Formula	System	Method	d_min(As–Se), q = +5 [angstrom]	As dopant offset from the lattice site at q = +5 [angstrom]
orthorhombic Sb2Se3	arsenic substitutional on selenium, on the 4c site with 5 Sb neighbours at a mean 3.00 Å	r2SCAN+rVV10	2.40	2.12